Formula  Symmetry  Functional  Result
YScGe2O7  C2  r²SCAN+D3(BJ)  average high-frequency dielectric constant 3.468; n_avg (long-wavelength limit, mean over directions) 1.862
WRuPtNi  I-4m2, no. 119  PET-OMat-S (machine-learned potential)  second-order elastic constant C44 149.3 GPa; Poisson's ratio (Voigt–Reuss–Hill average) 0.302; longitudinal wave speed cL in a polycrystal 5.266 km/s; transverse acoustic velocity vT in polycrystalline form 2.805 km/s; θD from elastic constants 386.9 K
Mg2YBiO6  R3, no. 146  PET-OMat-S (machine-learned potential)  Voigt–Reuss–Hill shear modulus 65.49 GPa; isotropic Young's modulus in the Voigt–Reuss–Hill (VRH) scheme 166.8 GPa; second-order elastic constant C11 224.7 GPa; second-order elastic constant C12 94.57 GPa; second-order elastic constant C13 73.15 GPa; second-order elastic constant C33 185.2 GPa
LiO4Cl  I-42m  DD-PBE0  calculated lowest direct bandgap 11.55 eV